{"formula": "Ca3Ni4Ge2", "sg": "C2/m, monoclinic", "xc": "DFT (r2SCAN)", "colour CIELAB (L*)": 75, "colour CIELAB (a*)": 5, "colour CIELAB (b*)": -2, "colour CIELAB (C*)": 5}
{"formula": "CaPt3Al5", "sg": "Cmcm, orthorhombic", "xc": "DFT (r2SCAN)", "colour CIELAB (L*)": 83, "colour CIELAB (a*)": 2, "colour CIELAB (b*)": 19, "colour CIELAB (C*)": 19}
{"formula": "CaYRh2In4", "sg": "Amm2, orthorhombic", "xc": "DFT (r2SCAN)", "colour CIELAB (L*)": 75, "colour CIELAB (a*)": 4, "colour CIELAB (b*)": -1, "colour CIELAB (C*)": 4}
{"formula": "Y2NiAg3", "sg": "Pmm2", "xc": "DFT (r2SCAN)", "colour CIELAB (L*)": 81, "colour CIELAB (a*)": 2, "colour CIELAB (b*)": 2, "colour CIELAB (C*)": 3}
{"formula": "Au7GaBi2", "sg": "P-4m2", "xc": "DFT (r2SCAN)", "colour CIELAB (L*)": 85, "colour CIELAB (a*)": 0.00, "colour CIELAB (b*)": 4, "colour CIELAB (C*)": 4}
{"formula": "Nb5MoSb2", "sg": "P-4m2", "xc": "DFT (r2SCAN)", "colour CIELAB (L*)": 82, "colour CIELAB (a*)": -2, "colour CIELAB (b*)": 3, "colour CIELAB (C*)": 4}
{"formula": "Y2MoRu3", "sg": "R-3m", "xc": "DFT (r2SCAN)", "colour CIELAB (L*)": 83, "colour CIELAB (a*)": -1, "colour CIELAB (b*)": 0.00, "colour CIELAB (C*)": 1}
{"formula": "Zn6GaAl12", "sg": "R-3, rhombohedral", "xc": "DFT (r2SCAN)", "colour CIELAB (L*)": 94, "colour CIELAB (a*)": -1, "colour CIELAB (b*)": -2, "colour CIELAB (C*)": 2}
{"formula": "Rh2Ga", "sg": "Pnma, orthorhombic", "xc": "DFT (r2SCAN)", "colour CIELAB (L*)": 86, "colour CIELAB (a*)": -2, "colour CIELAB (b*)": 6, "colour CIELAB (C*)": 7}
{"formula": "MgTa2Rh3", "sg": "P4/mmm", "xc": "DFT (r2SCAN)", "colour CIELAB (L*)": 79, "colour CIELAB (a*)": 1, "colour CIELAB (b*)": 3, "colour CIELAB (C*)": 3}
{"formula": "CaY2In", "sg": "P4/mmm, tetragonal", "xc": "DFT (r2SCAN)", "colour CIELAB (L*)": 75, "colour CIELAB (a*)": 6, "colour CIELAB (b*)": 5, "colour CIELAB (C*)": 8}
{"formula": "Zr4Rh7Ge6", "sg": "Im-3m, cubic", "xc": "DFT (r2SCAN)", "colour CIELAB (L*)": 79, "colour CIELAB (a*)": -5, "colour CIELAB (b*)": 3, "colour CIELAB (C*)": 6}
{"formula": "ScPtAg2", "sg": "I4/mmm, tetragonal", "xc": "DFT (r2SCAN)", "colour CIELAB (L*)": 76, "colour CIELAB (a*)": 2, "colour CIELAB (b*)": 0.00, "colour CIELAB (C*)": 2}
{"formula": "La6As2PTe3", "sg": "C2/m, monoclinic", "xc": "r2SCAN+rVV10", "colour CIELAB (L*)": 59, "colour CIELAB (a*)": -7, "colour CIELAB (b*)": -3, "colour CIELAB (C*)": 7}
{"formula": "AgSnTe3", "sg": "C2/m, monoclinic", "xc": "r2SCAN+rVV10", "colour CIELAB (L*)": 72, "colour CIELAB (a*)": 3, "colour CIELAB (b*)": 2, "colour CIELAB (C*)": 3}
{"formula": "Sc6Rh5Cu", "sg": "Immm, orthorhombic", "xc": "DFT (r2SCAN)", "colour CIELAB (L*)": 73, "colour CIELAB (a*)": 6, "colour CIELAB (b*)": 19, "colour CIELAB (C*)": 20}
{"formula": "Li4AgAl", "sg": "Immm", "xc": "DFT (r2SCAN)", "colour CIELAB (L*)": 89, "colour CIELAB (a*)": -2, "colour CIELAB (b*)": 8, "colour CIELAB (C*)": 8}
{"formula": "Eu2ZnGa", "sg": "Fm-3m", "xc": "DFT (r2SCAN)", "colour CIELAB (L*)": 77, "colour CIELAB (a*)": 1, "colour CIELAB (b*)": -6, "colour CIELAB (C*)": 6}
{"formula": "RhPdAgIn", "sg": "F-43m, cubic", "xc": "DFT (r2SCAN)", "colour CIELAB (L*)": 78, "colour CIELAB (a*)": 0.00, "colour CIELAB (b*)": 2, "colour CIELAB (C*)": 2}
{"formula": "CaRh2Ga", "sg": "P63/mmc", "xc": "DFT (r2SCAN)", "colour CIELAB (L*)": 83, "colour CIELAB (a*)": -2, "colour CIELAB (b*)": 6, "colour CIELAB (C*)": 6}
{"formula": "HfSe", "sg": "P63/mmc", "xc": "DFT (r2SCAN)", "colour CIELAB (L*)": 74, "colour CIELAB (a*)": 2, "colour CIELAB (b*)": 0.00, "colour CIELAB (C*)": 2}
{"formula": "ScZr6Rh2", "sg": "C2/m", "xc": "DFT (r2SCAN)", "colour CIELAB (L*)": 81, "colour CIELAB (a*)": 0.00, "colour CIELAB (b*)": 4, "colour CIELAB (C*)": 4}
{"formula": "MgCo4P2", "sg": "P42/mnm", "xc": "DFT (r2SCAN)", "colour CIELAB (L*)": 80, "colour CIELAB (a*)": 1, "colour CIELAB (b*)": 4, "colour CIELAB (C*)": 4}
{"formula": "SrTaIr2Al", "sg": "I-4m2", "xc": "DFT (r2SCAN)", "colour CIELAB (L*)": 74, "colour CIELAB (a*)": 4, "colour CIELAB (b*)": 0.00, "colour CIELAB (C*)": 4}
{"formula": "Y2TiPt3Ga4", "sg": "P-4m2", "xc": "DFT (r2SCAN)", "colour CIELAB (L*)": 79, "colour CIELAB (a*)": -1, "colour CIELAB (b*)": 10, "colour CIELAB (C*)": 10}
{"formula": "Cu8ZnAl4", "sg": "Pmm2, orthorhombic", "xc": "DFT (r2SCAN)", "colour CIELAB (L*)": 85, "colour CIELAB (a*)": 3, "colour CIELAB (b*)": 2, "colour CIELAB (C*)": 4}
{"formula": "Sr4Pd3P", "sg": "Pmm2, orthorhombic", "xc": "DFT (r2SCAN)", "colour CIELAB (L*)": 67, "colour CIELAB (a*)": 2, "colour CIELAB (b*)": 0.00, "colour CIELAB (C*)": 2}
{"formula": "Ag3InSn2", "sg": "Cmcm, orthorhombic", "xc": "DFT (r2SCAN)", "colour CIELAB (L*)": 90, "colour CIELAB (a*)": 1, "colour CIELAB (b*)": 2, "colour CIELAB (C*)": 2}
{"formula": "La2Rh3CuSi4", "sg": "P-4m2, tetragonal", "xc": "DFT (r2SCAN)", "colour CIELAB (L*)": 75, "colour CIELAB (a*)": 3, "colour CIELAB (b*)": 11, "colour CIELAB (C*)": 11}
{"formula": "Mg3Pd3Ga", "sg": "R-3m, rhombohedral", "xc": "DFT (r2SCAN)", "colour CIELAB (L*)": 87, "colour CIELAB (a*)": -1, "colour CIELAB (b*)": 23, "colour CIELAB (C*)": 23}
{"formula": "Y3Pt3In2Sn", "sg": "Amm2, orthorhombic", "xc": "DFT (r2SCAN)", "colour CIELAB (L*)": 75, "colour CIELAB (a*)": 1, "colour CIELAB (b*)": 0.00, "colour CIELAB (C*)": 1}
{"formula": "TaNb4Se2S2", "sg": "C2/m, monoclinic", "xc": "DFT (r2SCAN)", "colour CIELAB (L*)": 77, "colour CIELAB (a*)": 0.00, "colour CIELAB (b*)": 3, "colour CIELAB (C*)": 3}